Computed values

With PBE, we obtain for monoclinic Y₃Sc₂InN₆ (space group Pm, monoclinic) a calculated electronic band gap of 0.55 eV.

Calculations on trigonal AuCuCoSn (space group P3m1, trigonal) with PBEsol yield a volume of 16.6 Å3/atom.

Calculations on monoclinic InAlO₃ (space group Cm, monoclinic) (uniaxial [001] strain of -0.75%) with PBE yield a CBM effective mass of 0.26 m0.

With PBEsol, we obtain for Ga4InN5 (space group R-3m) (+0.5% biaxial strain in the (0001) plane) a lattice strain perpendicular to the (0001) planes of -0.193 %.

With PBE0@PBE, we obtain for tetragonal gold(I) bromide (space group P4₂/ncm, tetragonal) a calculated minimum direct energy gap of 3.155 eV.

With PBE, we obtain for orthorhombic Sr₂HfZrO₆ (space group Amm2, orthorhombic) (under 12 GPa) a lattice constant a of 8.133 Å, a b of 5.750 Å, a cell parameter along the c axis of 5.752 Å, a volumetric mass density of 6.679 g cm⁻³ and a mean NN distance of 2.177 Å.

Calculations on orthorhombic RbYCdN₂ (space group P222, orthorhombic) with PBEsol yield a volume of 23.9 Å3/atom.

With r2SCAN+rVV10, we obtain for orthorhombic PAsO₄ (space group Pnma, orthorhombic) (under biaxial strain of -2.4% in the (001) plane, other dimensions fixed) a harmonic average of the effective mass of holes over crystal directions of 2.203 m0, a strain energy of 7.800 meV/atom and an average in-plane normal stress (+ tensile, − compressive) of -4.467 GPa.

With PET-OMat-S (machine-learned potential), we obtain for rhombohedral In₄AlP₃As₂ (space group R3m, rhombohedral) a volume of 26.5 Å3/atom.

Calculations on monoclinic Ga₄Se₃S (space group Cm, monoclinic) with HSE06@PBE yield a calculated electronic band gap of 1.90 eV.

With GW (G0W0 from PBE), we obtain for InAlPAs (space group P3m1) (-0.5% biaxial strain in the (0001) plane) a calculated electronic band gap of 1.96 eV.

With PET-OMAD-S (machine-learned potential), we obtain for InAlSb2 (space group P3m1) (on the lattice of GaAlSb2) a lowest zone-centre optic mode frequency (negative when imaginary) of 24.45 cm-1.

With PBE, we obtain for hexagonal CoCu (space group P-6m2, hexagonal) a heat of formation of 0.15 eV atom⁻¹.

With PBEsol, we obtain for ilmenite-type MnNiO₃ (under biaxial strain of -0.8% in the (11-20) plane) a lattice constant a of 4.818 Å, a cell parameter along the c axis of 13.24 Å, a volumetric mass density of 6.006 g cm⁻³, a mean NN distance of 1.870 Å, a d_min(Mn–first shell) of 1.852 Å and a maximum distance from Mn to its first-shell neighbors of 1.937 Å. Measurements on unstrained MnNiO3 (ilmenite, R-3) find a = 4.905 Å (298 K).

With PBE+D3, we obtain for hexagonal InGaSe₂ (space group P6₃mc, hexagonal) a volume of 27.5 Å3/atom.

Calculations on tetragonal HfZrGe₂O₈ (space group I-4, tetragonal) (under biaxial strain of -0.75% in the (001) plane) with PBE yield a lattice strain perpendicular to the (001) planes of 0.658 %.

Calculations on trigonal InGa₄AlN₆ (space group P3m1, trigonal) with GFN1-xTB (tight binding) yield a volume of 13.5 Å3/atom.

With r2SCAN+SOC, we obtain for hexagonal AuC₆ (space group P6/mmm, hexagonal) (under 9 GPa) a volume of 10.7 Å3/atom.

Calculations on YAlIn2N4 (space group Pmm2) (on the lattice of YSc2AlN4) with r2SCAN yield a mean NN distance of 2.192 Å and an average distance from the In site to its 6 nearest neighbors of 2.304 Å.

Calculations on FePtNi6 (space group Pmm2) (+2% biaxial strain in the (010) plane) with SCAN yield a mean density of states in a window of roughly ±0.2 eV centred on EF of 1.013 states/eV per atom, a spin polarization near EF of -69.77 % and a largest on-site spin moment of 3.203 μB.

With LDA, we obtain for RbGeI3 (space group Pm-3m) (at 0.5 GPa) (remark: doubtful: the gap is so narrow that the bands may be crossed or inverted) a calculated electronic band gap of 0.05 eV.

With PBE, we obtain for γ-copper(I) chloride (under biaxial strain of -1.5% in the (110) plane) a volumetric mass density of 4.169 g cm⁻³, a mean NN distance of 2.332 Å, a d_min(Cu–first shell) of 2.332 Å, a maximum distance from Cu to its first-shell neighbors of 2.350 Å and a lattice strain perpendicular to the (110) planes of 1.763 %. When unstrained CuCl (nantokite, F-43m) is measured, the density is 4.14 g/cm³ (measured specific gravity).

With PET-OMat-S (machine-learned potential), we obtain for rhombohedral PdIr (space group R-3m, rhombohedral) (under biaxial strain of -2.4% in the (0001) plane) a volume of 14.4 Å3/atom.

Calculations on rhombohedral Ga₂Al₂BP₅ (space group R3m, rhombohedral) (uniaxial [11-20] strain of -4.5%) with r2SCAN yield a CBM effective mass of 0.24 m0.

Calculations on alpha-SnO (space group P4/nmm) (-0.8% biaxial strain in the (100) plane) with LDA (VWN) yield a mean density of states in a window of roughly ±0.2 eV centred on EF of 0.034 states/eV per atom.

Calculations on a sheet of PbI2 (+1% biaxial strain in its plane) with PBE yield a CBM depth below vacuum of 4.03 eV.

Calculations on vacancy-ordered double perovskite cesium tellurium chloride (space group Fm-3m, cubic) with GLLB-SC yield a harmonic average of the effective mass of holes over crystal directions of 2.388 m0.

Calculations on orthorhombic PbSn₃Se₈ (space group Cmmm, orthorhombic) with PBEsol yield a volume of 28.2 Å3/atom.

With PET-MAD-S 1.6 (machine-learned potential), we obtain for tetragonal LiPbAs (space group P4₂/mmc, tetragonal) a bulk modulus of 35 GPa.

With PBE+D3(BJ), we obtain for Al5PAs2Sb2 (space group Cm) (+2.4% uniaxial strain along [001]) (remark: doubtful) a CBM effective mass of 0.36 m0.

Calculations on orthorhombic Li₃PS₂Se₂ (space group Fmm2, orthorhombic) (uniaxial [001] strain of -3%) with rSCAN yield a CBM effective mass of 0.61 m0.

With PBEsol, we obtain for Al6MoO12 (space group R-3) a volumetric mass density of 4.339 g cm⁻³, a mean NN distance of 1.866 Å, a lattice constant a of 8.604 Å, a cell parameter along the c axis of 8.054 Å and an average distance from the Mo site to its 6 nearest neighbors of 1.902 Å.